Computed values

AlN(0001) with 0.75 ML NH2 + 0.25 ML NH3 on the surface Al atoms, reaction Ru(acac)2(CO)2 → Ru(acac)2(CO)* + CO (Ru(acac)2(CO)2 = bis(acetylacetonato)dicarbonylruthenium), 1.00 nm² supercell by rev-vdW-DF2//r2SCAN+rVV10 (remark: r2SCAN+rVV10 missed its lab check on barriers; crowded by its periodic images; the polar slab has an unscreened field) -> Ea from the adsorbed state 2.12 eV
densified form of amorphous SiO2, reaction Si-O + H2O → Si-OH + H-O of one molecule with one Si-O bond, scission of a representative 1.61 Å bond, with 4 O around the attacked silicon and 2 Si subtending 143° at the leaving oxygen by PBE0-D3(BJ) on r2SCAN+rVV10 geometries (remark: barely checked against measurements; the glass is a bond-switching model; other bonds change too; probably about 0.2 eV too low, to judge by coupled cluster on molecules; includes the molecule's move from another atom, where it may react more easily) -> E_act with respect to the molecule's most favorable state next to the bond 1.26 eV
otherwise H-covered 4H-SiC(0001) with bilayer steps, reaction SiH3* + H* → SiH2* + H2(g) (elimination from an adsorbed fragment; the group's H leaves with the other site's H, and its Si atom bonds to that site) at an atom of a step's edge and the lower terrace's nearest (C-SiH3 and Si-H), 2.62 nm² cell by RPBE//r2SCAN+rVV10 (remark: not checked against measurements; a lower path may exist) -> activation energy from the start of the reaction path 2.72 eV, Ea,rev (from adsorbed products) 2.29 eV
amorphous HfO2 with 6.7 OH per nm², carrying the product of MoOCl4 → MoOCl3* + Cl*, reaction MoOCl3* + H2 → MoHOCl2* + HCl, 1.19 nm² cell by ωB97M-V//r2SCAN+rVV10 (remark: not checked against measurements; a lower path may exist; one patch of a glass that a learned potential made; the precursor's own reaction is doubtful; the reference surface relaxed to a lower form) -> Ea from the adsorbed state 1.40 eV, energy of the transition state with respect to the separated reactants 1.37 eV
H-covered Si(001)-2×1, strained by +3.0% in its plane, reaction BH3(g) + H* → BH2* + H2(g) (exchange with a surface group; the two bonds swap partners) at a surface Si atom, 2.51 nm² cell by ωB97M-V//r2SCAN+rVV10 (remark: not checked against measurements; a higher saddle may lie on the way; the saddle covers only a later part of the step) -> activation barrier from the adsorbed state 0.73 eV, ETS − E(separated reactants) 0.03 eV, Ea,rev (from adsorbed products) 0.04 eV, energetic span of the reaction path, desorption included (largest rise from any state to a later one) 0.75 eV
In0.25Ga0.75N(0001) with co-adsorbed H on surrounding sites, reaction Mg(C5H5)2(g) + NH2* → NH(MgC5H5)* + C5H6(g) (exchange with a surface group; the two bonds swap partners) at a surface Ga atom, 0.75 ML H coverage, H on an adjacent Ga, 1.11 nm² surface cell by RPBE//r2SCAN+rVV10 (remark: not checked against measurements; a barrierless path may exist; a higher saddle may lie on the way; one random arrangement of the alloy; the saddle covers only a later part of the step) -> activation energy referenced to an intermediate 1.23 eV, ETS − E(separated reactants) 1.02 eV, activation energy of the reverse reaction starting from an intermediate 0.88 eV, energetic span of the reaction path, desorption included (largest rise from any state to a later one) 1.23 eV
amorphous WO3 with 4.1 OH per nm² (a model of tungsten's native oxide), reaction hexyne → C6H9* + H* (by C-H scission; hexyne = 3-hexyne), 1.46 nm² cell by rev-vdW-DF2//r2SCAN+rVV10 (remark: r2SCAN+rVV10 missed its lab check on barriers; a lower path may exist; a spin crossing wasn't calculated; its electronic state is in doubt; one patch of a glass that a learned potential made) -> Ea from the adsorbed state 1.89 eV, energy of the transition state with respect to the separated reactants 1.06 eV
H-covered InP(001)-2×2, reaction Ga(C2H5)3(g) + H* → Ga(C2H5)2* + C2H6(g) (exchange with a surface group; the molecule's C atom bonds to the surface group's H atom, and the rest of the molecule stays on the surface) at a surface P atom, one H on each dimer, 1.39 nm² cell by ωB97M-V//r2SCAN+rVV10 (remark: not checked against measurements) -> activation barrier from the adsorbed state 1.23 eV, ETS − E(separated reactants) -0.09 eV, Ea,rev (from adsorbed products) 1.39 eV
clean (111) surface of copper, reaction BuNH2 → C4H10N* + H* (by N-H scission; BuNH2 = butylamine), 0.88 nm² supercell by r2SCAN+rVV10 (remark: this method missed its lab check on barriers) -> Ea from the adsorbed state 1.63 eV, energy of the transition state with respect to the separated reactants 0.40 eV
clean Si(001)-2×1, reaction AsH3(g) → AsH2* + H* (dissociative adsorption; AsH2 goes to the Si atom and H to the Ge atom) at neighbouring atoms of two dimers in one row (bare Si and bare Ge), 2.36 nm² cell by rev-vdW-DF2//r2SCAN+rVV10 (remark: r2SCAN+rVV10 missed its lab check on barriers; a state with two lone dangling bonds may have a lower, spin-polarized form) -> activation barrier from the adsorbed state 0.39 eV, ETS − E(separated reactants) -0.43 eV, reverse barrier height Eb,rev 1.04 eV
clean (0001) surface of ruthenium, reaction SiMe2(nBu)(NMe2) → SiMe2(nBu)* + NMe2* (SiMe2(nBu)(NMe2) = butyl(dimethylamino)dimethylsilane), 1.01 nm² supercell by r2SCAN+rVV10 (remark: this method missed its lab check on barriers; a lower path may exist; crowded by its periodic images) -> Ea from the adsorbed state 1.07 eV, energy of the transition state with respect to the separated reactants -0.75 eV
non-crystalline Al2O3 with 7.2 surface OH groups per square nanometer, reaction C3H9OSi* + H2 → C3H10OSi + H* at a full inhibitor layer of chlorotrimethylsilane (bound by SiMe3Cl + H* → SiC3H9* + HCl; 2.7 per nm²), 1.11 nm² supercell by r2SCAN+rVV10 (remark: this method missed its lab check on layers' densities and losses; one patch of a glass that a learned potential made; the slab has a lower form) -> Ea from the adsorbed state 1.69 eV, energy of the transition state with respect to the separated reactants 1.62 eV
amorphous Si2N2O, reaction Si-O + H2O → Si-OH + H-O of one molecule with one Si-O bond, mean over 3 typical bonds by r2SCAN on r2SCAN+rVV10 geometries (remark: barely checked against measurements; a learned potential made the glass; probably about 0.2 eV too low, to judge by coupled cluster on molecules; at some sites the attacked bond doesn't fully break; at some sites it includes the molecule's move from another atom, where it may react more easily) -> E_act with respect to the molecule's most favorable state next to the bond 2.41 eV
Ge(111), with one H on each top Ge atom, etch step (*Ge)SiHF2 + HF(g) → *GeH + SiHF3(g) (HF breaking the last Si-Ge back bond), 1.25 nm² cell by HSE06-D3(BJ)//r2SCAN+rVV10 (remark: r2SCAN+rVV10 missed its lab check on barriers) -> energy barrier from the adsorbed reactants to the transition state 1.48 eV, energy of the transition state with respect to the infinitely separated reactants 1.25 eV, Ea,rev (from adsorbed products) 2.50 eV
hydrogenated amorphous silicon carbonitride (SiCN:H) with 39% H (modelled as Si36N22C28H54), reaction Si-CH3 + NH3 → Si-NH2 + CH4 of one molecule with one Si-CH3 bond, at the bond with the lowest transition state found by r2SCAN on r2SCAN+rVV10 geometries (remark: barely checked against measurements; the glass is a bond-switching model; probably about 0.2 eV too low, to judge by coupled cluster on molecules) -> E_act with respect to the molecule's most favorable state next to the bond 1.84 eV
uncovered monoclinic ZrO2 (-111), etch step *OH + *OH → *O + H2O(g) (H2O forming from OH and a neighbouring OH; once the site has reacted with 2 HBr), 1.33 nm² surface cell by RPBE//r2SCAN+rVV10 (remark: not checked against measurements; a higher saddle may lie on the way; the initial surface may have a lower form; the saddle covers only a later part of the step) -> kinetic barrier 1.41 eV
clean (110) surface of tungsten, reaction Mo(PhEt)2 → C16H19Mo* + H* (by C-H scission; Mo(PhEt)2 = bis(ethylbenzene)molybdenum) at a full inhibitor layer of 3-hexyne (bound by hexyne → C6H9* + ½ H2; 3.4 per nm²), 1.48 nm² supercell by r2SCAN+rVV10 (remark: not checked against measurements) -> Ea from the adsorbed state 2.05 eV
amorphous Si3N4 with 4.3 NH2 and 4.3 NH per nm², carrying the product of N-H* + Ru(EtCp)2 → N-Ru(EtCp)* + EtCpH, reaction Ru(EtCp)* + H2 → RuH* + EtCpH, 1.16 nm² cell by ωB97M-V//r2SCAN+rVV10 (remark: not checked against measurements; its edge-sharing tetrahedra may be unusually reactive; one patch of a glass that a learned potential made; the precursor's own reaction is doubtful; the slab has a lower form) -> Ea from the adsorbed state 1.00 eV, energy of the transition state with respect to the separated reactants 0.86 eV, ΔEr for non-interacting reactants going to non-interacting products 3.14 eV, reaction energy from the separated reactants to the separated products, with the surface annealed 2.52 eV
MgSiO3 with an amorphous structure, reaction Si-O + NH3 → Si-NH2 + H-O of one molecule with one Si-O bond, one site chosen for a low-lying TS, bond length 1.65 Å, attacked Si neighbors: 4 O, leaving O neighbors: 1 Si + 2 Mg, angles to the bond: 93°, 113° by r2SCAN+rVV10 (remark: barely checked against measurements; a learned potential made the glass; other bonds change too; probably about 0.2 eV too low, to judge by coupled cluster on molecules; the search is unsure in glasses with a metal; the highest of 2 saddles; includes the molecule's move from another atom, where it may react more easily) -> E_act with respect to the molecule's most favorable state next to the bond 1.91 eV
Ag(111) with 3.5 F per nm² on its terrace, etch step *AgF + *F → AgF2(g) (the Ag is an adatom, and takes F from the terrace), 1.15 nm² cell by r2SCAN+rVV10 (remark: not checked against measurements; a lower path may exist) -> kinetic barrier 0.11 eV, reverse activation barrier relative to the adsorbed products 0.21 eV
wurtzite CoO(0001) with 5.7 bridging OH per nm² (a model of native cobalt oxide), reaction C5H7O2* + H2O → Hacac + OH* at a full inhibitor layer of acetylacetone (enol) (bound by Hacac + OH* → C5H7O2* + H2O; 2.8 per nm²), 1.40 nm² supercell by optB88-vdW//r2SCAN+rVV10 (remark: r2SCAN+rVV10 missed its lab check on layers' densities and losses; a higher saddle may lie on the way; a lower path may exist; includes a rearrangement of the surface; the saddle may be that of another motion; this method nearly closes the oxide's gap) -> Ea from the adsorbed state 1.60 eV
amorphous TiO2 with 4.1 OH per nm², reaction O-H* + MoCl5 → O-MoCl4* + HCl, 1.46 nm² cell by rev-vdW-DF2//r2SCAN+rVV10 (remark: r2SCAN+rVV10 missed its lab check on barriers; includes a surface proton's move; one patch of a glass that a learned potential made) -> Ea from the adsorbed state 0.50 eV
Si4O5N2 with an amorphous structure, reaction Si-N + H2O → Si-OH + H-N of one molecule with one Si-N bond, bond with the minimum transition-state energy among those sampled by r2SCAN+rVV10 (remark: barely checked against measurements; a learned potential made the glass; probably about 0.2 eV too low, to judge by coupled cluster on molecules; the attacked bond doesn't fully break) -> E_act with respect to the molecule's most favorable state next to the bond 0.60 eV
clean GaAs(001)-c(4×4)β, reaction PH2C(CH3)3(g) → PHC(CH3)3* + H* (dissociative adsorption) at the two atoms of one dimer (bare As and bare As), the dimer is the middle one of its block, 1.28 nm² cell by RPBE//r2SCAN+rVV10 (remark: r2SCAN+rVV10 missed its lab check on barriers) -> activation barrier from the adsorbed state 1.83 eV, ETS − E(separated reactants) 2.07 eV, overall reaction barrier, maximum energy rise from any state to a subsequent state 2.07 eV
clean (110) face of InP, reaction N (adatom) + P (top layer) → N (top layer) + P (adatom) (an adatom's exchange into the top layer), 1.47 nm² surface cell by RPBE//r2SCAN+rVV10 (remark: not checked against measurements; its electronic state is in doubt) -> activation energy referenced to an intermediate 1.83 eV, activation energy of the reverse reaction starting from an intermediate 1.53 eV